DFT results

Within GGA-PBEsol, a neutral native As interstitial in Al<sub>2</sub>PAs (space group R3m) (28 atoms/cell) is found to have a displacement d<sub>max</sub> of the most displaced host atom of 1.078 Å. A neutral native Br interstitial in BaClBr (space group P4/nmm) (24 atoms/cell) was studied in GGA-PBE, where its displacement d<sub>max</sub> of the most displaced host atom equals 1.310 Å. Within r2SCAN+D3(BJ), a neutral Sn interstitial in Sn4S7Se (space group Pm) (24-atom cell) is found to have a displacement d<sub>max</sub> of the most displaced host atom of 1.177 Å. Within GGA-PBE, a neutral native N interstitial in AlGaInN<sub>3</sub> (space group P3m1) (36 atoms/cell) is found to have a displacement d<sub>max</sub> of the most displaced host atom of 0.674 Å. Within GGA-PBEsol, a neutral native Hf interstitial in ZrHf<sub>3</sub>O<sub>8</sub> (space group Amm2) (24 atoms/cell) is found to have a displacement d<sub>max</sub> of the most displaced host atom of 0.223 Å. A neutral native B interstitial in RbCsB<sub>2</sub>C<sub>14</sub> (space group Cm) (36 atoms/cell) was studied in GGA-PBEsol, where its displacement d<sub>max</sub> of the most displaced host atom equals 0.704 Å. Within GGA-PBEsol, a neutral C interstitial in ScTaB4 (space group Pmmm) (24-atom cell) is found to have a displacement d<sub>max</sub> of the most displaced host atom of 0.492 Å. A neutral native In interstitial in ScInN<sub>2</sub> (space group P3m1) (36 atoms/cell) was studied in GGA-PBEsol, where its displacement d<sub>max</sub> of the most displaced host atom equals 0.936 Å. Within GGA-PBEsol, neutral H at an interstitial site in VAlC<sub>2</sub> (space group R3m) (28 atoms/cell) is found to have a displacement d<sub>max</sub> of the most displaced host atom of 0.169 Å. Within GGA-PBE, neutral H at an interstitial site in δ′-Ti<sub>2</sub>N (space group I4<sub>1</sub>/amd) (30 atoms/cell) is found to have a displacement d<sub>max</sub> of the most displaced host atom of 0.023 Å. Within r²SCAN, a neutral vacant H site in AlTh<sub>2</sub>H<sub>4</sub> (space group I4/mcm) (42 atoms/cell) is found to have a displacement d<sub>max</sub> of the most displaced host atom of 0.167 Å. A neutral Nb interstitial in NbSi3C4 (space group P3m1) (32-atom cell) was studied in GGA-PBE, where its displacement d<sub>max</sub> of the most displaced host atom equals 1.418 Å. A neutral native Pd interstitial in PdPtSi<sub>2</sub> (space group P2<sub>1</sub>/m) (-3% biaxial strain in the (010) plane of the ordered structure, 32-atom supercell) was studied in GGA-PBEsol, where its displacement d<sub>max</sub> of the most displaced host atom equals 0.448 Å. A neutral C interstitial in BaRh2 (space group Fd-3m) (24-atom cell) was studied in r²SCAN, where its displacement d<sub>max</sub> of the most displaced host atom equals 0.205 Å. Within GGA-PBEsol, a neutral native N interstitial in zinc-blende InN (32 atoms/cell) is found to have a displacement d<sub>max</sub> of the most displaced host atom of 0.615 Å. A neutral H interstitial in Zn4SnSiO8 (space group I-4) (28-atom cell) was studied in GGA-PBEsol, where its displacement d<sub>max</sub> of the most displaced host atom equals 0.247 Å. Within GGA-PBE, a neutral C interstitial in zinc-blende GeC (space group F-43m) (54-atom cell) is found to have a displacement d<sub>max</sub> of the most displaced host atom of 0.667 Å. Within PBE+D3(BJ), neutral H at an interstitial site in Ga<sub>2</sub>TeSe (space group P-6m2) (32 atoms/cell) is found to have a displacement d<sub>max</sub> of the most displaced host atom of 0.397 Å. Neutral Cu at an interstitial site in SnOS (space group P2<sub>1</sub>3) (24 atoms/cell) was studied in GGA-PBEsol, where its displacement d<sub>max</sub> of the most displaced host atom equals 0.369 Å. Within GGA-PBEsol, a neutral native Si interstitial in NiCoSi<sub>4</sub> (space group P-1) (36 atoms/cell) is found to have a displacement d<sub>max</sub> of the most displaced host atom of 0.316 Å. A neutral native O interstitial in TiFeLiO<sub>4</sub> (space group C2) (28 atoms/cell) was studied in GGA-PBE, where its displacement d<sub>max</sub> of the most displaced host atom equals 0.684 Å. Neutral Li at an interstitial site in Se (space group P3<sub>1</sub>21) (27 atoms/cell) was studied in PBE+D3(BJ), where its displacement d<sub>max</sub> of the most displaced host atom equals 0.205 Å. Neutral Li at an interstitial site in AlBa<sub>3</sub>As<sub>3</sub> (space group Cmce) (28 atoms/cell) was studied in GGA-PBE, where its displacement d<sub>max</sub> of the most displaced host atom equals 0.257 Å. Within GGA-PBEsol, a neutral H interstitial in KNbO3 (space group Pm) (30-atom cell) (remark: doubtful: a reported test of magnetic order or of stability may not show what is said of it) is found to have a displacement d<sub>max</sub> of the most displaced host atom of 0.161 Å.